Computed values

Calculations on YCrB4 (Pbam) with GGA-PBEsol yield a Wulff-averaged surface energy of 2.957 J m⁻², a relative area of the most exposed facet family in the Wulff construction of 27 %, a degree of flatness of the equilibrium particle shape of 1.01, an elongation of the crystal's equilibrium form of 1.04, a sphericity of the Wulff shape of 0.95 and a 5 nm particle formation energy of -0.494 eV/atom. Calculations on Ni3AlO6 (R3) with r²SCAN yield a Wulff-averaged surface energy of 1.349 J m⁻², a relative area of the most exposed facet family in the Wulff construction of 58 %, a degree of flatness of the equilibrium particle shape of 1.11, an elongation of the crystal's equilibrium form of 1, a sphericity of the Wulff shape of 0.91 and a 5 nm particle formation energy of -1.494 eV/atom. Calculations on BaSr4O5 (R-3m) with r2SCAN+U yield a Wulff-averaged surface energy of 0.54 J m⁻², a relative area of the most exposed facet family in the Wulff construction of 100 %, a degree of flatness of the equilibrium particle shape of 1, an elongation of the crystal's equilibrium form of 1, a sphericity of the Wulff shape of 0.806 and a 5 nm particle formation energy of -2.901 eV/atom. Calculations on Zr10Al3Sb3 (Fmm2) with r²SCAN yield a Wulff-averaged surface energy of 1.65 J m⁻², a relative area of the most exposed facet family in the Wulff construction of 28 %, a degree of flatness of the equilibrium particle shape of 1.04, an elongation of the crystal's equilibrium form of 1.02, a sphericity of the Wulff shape of 0.97 and a 5 nm particle formation energy of -0.402 eV/atom. With r2SCAN+rVV10, we obtain for Sc4TiN5 (R-3m) a Wulff-averaged surface energy of 1.60 J m⁻², a relative area of the most exposed facet family in the Wulff construction of 100 %, a degree of flatness of the equilibrium particle shape of 1, an elongation of the crystal's equilibrium form of 1, a sphericity of the Wulff shape of 0.81 and a 5 nm particle formation energy of -2.049 eV/atom. With r²SCAN, we obtain for MnCoGa (P-3m1) a Wulff-averaged surface energy of 1.686 J m⁻², a degree of flatness of the equilibrium particle shape of 1.22, an elongation of the crystal's equilibrium form of 1, a sphericity of the Wulff shape of 0.94 and a 5 nm particle formation energy of -0.060 eV/atom. Calculations on Sc4HfN4 (C2/m) with r²SCAN yield a Wulff-averaged surface energy of 1.49 J m⁻², a relative area of the most exposed facet family in the Wulff construction of 64 %, a degree of flatness of the equilibrium particle shape of 1.039, an elongation of the crystal's equilibrium form of 1.03, a sphericity of the Wulff shape of 0.82 and a 5 nm particle formation energy of -1.761 eV/atom. In the lab, Cu (Fm-3m) shows a mean surface energy of 1.72 J/m² (polycrystal). With r²SCAN, we obtain for fcc Cu a Wulff-averaged surface energy of 1.69 J m⁻², a relative area of the most exposed facet family in the Wulff construction of 52 %, a degree of flatness of the equilibrium particle shape of 1, an elongation of the crystal's equilibrium form of 1, a sphericity of the Wulff shape of 0.95 and a 5 nm particle formation energy of 0.152 eV/atom. Calculations on VSiO3 (C2/c) (face: (1 0 1)) with r2SCAN+U yield a Wulff-averaged surface energy of 1.39 J m⁻², a relative area of the most exposed facet family in the Wulff construction of 35 %, a degree of flatness of the equilibrium particle shape of 1.09, an elongation of the crystal's equilibrium form of 1.377 and a 5 nm particle formation energy of -2.620 eV/atom. With r²SCAN, we obtain for Ti5Hg2C3 (R-3m) a Wulff-averaged surface energy of 1.88 J m⁻², a relative area of the most exposed facet family in the Wulff construction of 34 %, a degree of flatness of the equilibrium particle shape of 1.03, an elongation of the crystal's equilibrium form of 1, a sphericity of the Wulff shape of 0.91 and a 5 nm particle formation energy of -0.546 eV/atom. Calculations on Hf2TiN (R-3m) with r²SCAN yield a Wulff-averaged surface energy of 1.849 J m⁻², a relative area of the most exposed facet family in the Wulff construction of 52 %, a degree of flatness of the equilibrium particle shape of 1, an elongation of the crystal's equilibrium form of 1.05, a sphericity of the Wulff shape of 0.92 and a 5 nm particle formation energy of -0.688 eV/atom. Calculations on Mn2NbS6 (C2/m) with r2SCAN+rVV10 yield a Wulff-averaged surface energy of 0.34 J m⁻², a relative area of the most exposed facet family in the Wulff construction of 60 %, a degree of flatness of the equilibrium particle shape of 3.09, an elongation of the crystal's equilibrium form of 1.015 and a 5 nm particle formation energy of -0.812 eV/atom. With r²SCAN, we obtain for Zn2TaN3 (Cmc2_1) (face: (0 1 0)) a Wulff-averaged surface energy of 1.542 J m⁻², a degree of flatness of the equilibrium particle shape of 1.26 and a contribution of {010} to the surface area of the equilibrium crystal shape (ECS) of 4 %. Calculations on MgVO3 (Cmcm) with r²SCAN yield a Wulff-averaged surface energy of 0.85 J m⁻², a degree of flatness of the equilibrium particle shape of 1.06, an elongation of the crystal's equilibrium form of 1.02, a sphericity of the Wulff shape of 0.90 and a 5 nm particle formation energy of -2.716 eV/atom. With r²SCAN, we obtain for NaCeFe4As4 (P4/mmm) a Wulff-averaged surface energy of 0.52 J m⁻², a relative area of the most exposed facet family in the Wulff construction of 50 %, a degree of flatness of the equilibrium particle shape of 3.213, an elongation of the crystal's equilibrium form of 1, a sphericity of the Wulff shape of 0.74 and a 5 nm particle formation energy of -0.394 eV/atom. With r²SCAN, we obtain for FeNi4 (Cmmm) a Wulff-averaged surface energy of 2.365 J m⁻², a degree of flatness of the equilibrium particle shape of 1.02, an elongation of the crystal's equilibrium form of 1, a sphericity of the Wulff shape of 0.93 and a 5 nm particle formation energy of 0.102 eV/atom. Calculations on ZnBeTe2 (I-42d) with r2SCAN+rVV10 yield a Wulff-averaged surface energy of 0.50 J m⁻², a relative area of the most exposed facet family in the Wulff construction of 66 %, a degree of flatness of the equilibrium particle shape of 1, an elongation of the crystal's equilibrium form of 1, a sphericity of the Wulff shape of 0.90 and a 5 nm particle formation energy of -0.387 eV/atom. Calculations on NaZr3Te6 (P-31m) with optB86b-vdW yield a Wulff-averaged surface energy of 0.40 J m⁻², a relative area of the most exposed facet family in the Wulff construction of 35 %, a degree of flatness of the equilibrium particle shape of 1.86, an elongation of the crystal's equilibrium form of 1, a sphericity of the Wulff shape of 0.85 and a 5 nm particle formation energy of -0.808 eV/atom. With r²SCAN, we obtain for Co5Ni2 (C2/m) a Wulff-averaged surface energy of 2.375 J m⁻², a degree of flatness of the equilibrium particle shape of 1.01, an elongation of the crystal's equilibrium form of 1.01, a sphericity of the Wulff shape of 0.93 and a 5 nm particle formation energy of 0.207 eV/atom. Calculations on FeNi5Al2 (P4/mmm) with r²SCAN yield a Wulff-averaged surface energy of 2.15 J m⁻², a degree of flatness of the equilibrium particle shape of 1.04, an elongation of the crystal's equilibrium form of 1, a sphericity of the Wulff shape of 0.93 and a 5 nm particle formation energy of -0.183 eV/atom. Calculations on Ho2Te5 (Cmcm) with rev-vdW-DF2 yield a Wulff-averaged surface energy of 0.34 J m⁻², a relative area of the most exposed facet family in the Wulff construction of 54 %, a degree of flatness of the equilibrium particle shape of 2.58, an elongation of the crystal's equilibrium form of 1.01, a sphericity of the Wulff shape of 0.79 and a 5 nm particle formation energy of -0.938 eV/atom. Calculations on YAlC (Cmcm) with r²SCAN yield a Wulff-averaged surface energy of 1.04 J m⁻², a relative area of the most exposed facet family in the Wulff construction of 74 %, a degree of flatness of the equilibrium particle shape of 1.029, an elongation of the crystal's equilibrium form of 1.43, a sphericity of the Wulff shape of 0.87 and a 5 nm particle formation energy of -0.168 eV/atom. Calculations on Mn2Pd3 (C2/m) with r²SCAN yield a Wulff-averaged surface energy of 1.513 J m⁻², a relative area of the most exposed facet family in the Wulff construction of 37 %, a degree of flatness of the equilibrium particle shape of 1.02, an elongation of the crystal's equilibrium form of 1.01, a sphericity of the Wulff shape of 0.93 and a 5 nm particle formation energy of -0.177 eV/atom. Calculations on Nb5Pd2 (Fmmm) with r2SCAN+rVV10 yield a Wulff-averaged surface energy of 2.54 J m⁻², a relative area of the most exposed facet family in the Wulff construction of 34.4 %, a degree of flatness of the equilibrium particle shape of 1.09, an elongation of the crystal's equilibrium form of 1.01, a sphericity of the Wulff shape of 0.96 and a 5 nm particle formation energy of 0.132 eV/atom. With r²SCAN, we obtain for W2Si (I4/mcm) a Wulff-averaged surface energy of 2.59 J m⁻², a degree of flatness of the equilibrium particle shape of 1.04, an elongation of the crystal's equilibrium form of 1, a sphericity of the Wulff shape of 0.95 and a 5 nm particle formation energy of 0.157 eV/atom. With r²SCAN, we obtain for Li4F3 (P4/nmm) a Wulff-averaged surface energy of 0.26 J m⁻², a relative area of the most exposed facet family in the Wulff construction of 55 %, a degree of flatness of the equilibrium particle shape of 2.93, an elongation of the crystal's equilibrium form of 1 and a 5 nm particle formation energy of -2.603 eV/atom. With r²SCAN, we obtain for CaPtP (I4_1md) a Wulff-averaged surface energy of 1.00 J m⁻², a relative area of the most exposed facet family in the Wulff construction of 58 %, a degree of flatness of the equilibrium particle shape of 1, an elongation of the crystal's equilibrium form of 1.18, a sphericity of the Wulff shape of 0.93 and a 5 nm particle formation energy of -1.117 eV/atom. Calculations on Hf4GaN2 (P6_3/mmc) with r²SCAN yield a Wulff-averaged surface energy of 2.01 J m⁻², a relative area of the most exposed facet family in the Wulff construction of 49 %, a degree of flatness of the equilibrium particle shape of 1, an elongation of the crystal's equilibrium form of 1.27, a sphericity of the Wulff shape of 0.94 and a 5 nm particle formation energy of -1.037 eV/atom. Calculations on ScHf2Sn (Cmcm) with r²SCAN yield a Wulff-averaged surface energy of 1.49 J m⁻², a degree of flatness of the equilibrium particle shape of 1.15, an elongation of the crystal's equilibrium form of 1.05, a sphericity of the Wulff shape of 0.93 and a 5 nm particle formation energy of -0.044 eV/atom. With GGA-PBEsol, we obtain for LaGa2 (P6/mmm) a Wulff-averaged surface energy of 1.06 J m⁻², a degree of flatness of the equilibrium particle shape of 1.09, an elongation of the crystal's equilibrium form of 1, a sphericity of the Wulff shape of 0.91 and a 5 nm particle formation energy of -0.518 eV/atom. Calculations on Cu7GaAl4 (C2/m) with r²SCAN (remark: with most of the surface rearranged) yield a Wulff-averaged surface energy of 1.419 J m⁻², a relative area of the most exposed facet family in the Wulff construction of 13 %, a degree of flatness of the equilibrium particle shape of 1.09, an elongation of the crystal's equilibrium form of 1.02, a sphericity of the Wulff shape of 0.96 and a 5 nm particle formation energy of -0.006 eV/atom. Calculations on Ba3TeO6 (R-3) with r²SCAN yield a Wulff-averaged surface energy of 0.89 J m⁻², a relative area of the most exposed facet family in the Wulff construction of 34 %, a degree of flatness of the equilibrium particle shape of 1, an elongation of the crystal's equilibrium form of 1.09, a sphericity of the Wulff shape of 0.95 and a 5 nm particle formation energy of -2.361 eV/atom.